Simulation summary

hybrid DFT (HSE06) predicts that the (11-20) surface of GeSi5C2 [P3m1] (6.7 Å film) has a calculated energy gap of 0.55 eV.
DFT-PBEsol gives Hf4MnFe3 [P4/mmm] a calculated energy gap of 0.00 eV.
DFT-PBEsol predicts that HfTiTaPd [P4mm] has a calculated energy gap of 0.00 eV.
PBEsol+DMFT predicts that CrMn2Si [P4/mmm] has a calculated energy gap of 0.00 eV.
DFT-PBEsol gives the (11-20) surface of BaSrPt2Ga2 [P-3m1] (10.9 Å film) a calculated energy gap of 0.00 eV.
r²SCAN+rVV10 gives a (0001)-oriented NbNi3 surface [P6_3/mmc] (8.5-Å-thick slab) a calculated energy gap of 0.00 eV.
vdW-DF-C09 predicts that a (001)-oriented HfCoGe surface [Pnma] (7.1-Å-thick slab) has a calculated energy gap of 0.00 eV.
DFT (LDA) gives Sn4Ge4Se5Te3 [Pm] a calculated energy gap of 0.58 eV.
r²SCAN0 predicts that Ba8CaSe3Te6 [P31m] has a calculated energy gap of 3.20 eV.
HISS gives a (110)-oriented CaLaZnIn surface [F-43m] (10.7-Å-thick slab) a calculated energy gap of 0.00 eV.
HSE12s predicts that the (010) surface of Au3Ag4 [Immm] (8.2 Å film) has a calculated energy gap of 0.00 eV.
r²SCAN+SOC gives a (110)-oriented B2 VRu surface (4.2-Å-thick slab) a calculated energy gap of 0.00 eV. As measured, bulk VRu (CsCl type, Pm-3m) has a band gap of 0 eV (a metal, no gap).
PBEsol+DMFT predicts that Pt6Ni2Al [C2/m] has a calculated energy gap of 0.00 eV.
DFT (LDA) predicts that the (11-20) surface of Mg2SeTe [R-3m] (8.0 Å film) has a calculated energy gap of 0.98 eV.
hybrid DFT (HSE06) gives AuAl [I4/mcm] a calculated energy gap of 0.00 eV. Experimentally, AuAl (phase not stated) has a band gap of 0 eV (metallic, no gap).
HSE03 gives AuAl8 [I4/mmm] a calculated energy gap of 0.00 eV.
hybrid DFT (HSE06) predicts that a (100)-oriented WZnAl2 surface [I-4m2] (5.5-Å-thick slab) has a calculated energy gap of 0.00 eV.
PBEsol+DMFT gives Y2CoAl [P4/mmm] a calculated energy gap of 0.00 eV.
hybrid DFT (HSE06) predicts that a (101)-oriented ZrPd2Zn2 surface [P4/mbm] (10.6-Å-thick slab) has a calculated energy gap of 0.00 eV.
PBEsol+DMFT gives a (001) film of FeF2 (about 10 Å thick, with H for the outermost F) a calculated energy gap of 2.33 eV.
DFT-PBEsol predicts that a (0001)-oriented MgZrO3 surface [R-3] (9.4-Å-thick slab) has a calculated energy gap of 4.26 eV.
HSE12s gives Ag7AuSn [Imm2] a calculated energy gap of 0.00 eV.
HSE12 predicts that a (100)-oriented FrAlPo2 surface [C2/c] (11.2-Å-thick slab) has a calculated energy gap of 2.15 eV.
HSE12s predicts that a (110)-oriented Rb2MgCdF6 surface [Fm-3m] (11.9-Å-thick slab) has a calculated energy gap of 5.47 eV.